Q: What does r²SCAN+rVV10 give for orthorhombic potassium sodium lithium selenide K2NaLiSe2 (Ibam)?
A: The field gradient Vzz (K) is 0.89 ×10²¹ V/m², the field gradient's asymmetry (K) is 0.40, the quadrupole coupling size (K) is 1.30 MHz, the highest NQR line (K) is 0.669 MHz, the field gradient Vzz (Na) is -0.48 ×10²¹ V/m² and the field gradient's asymmetry (Na) is 0.74.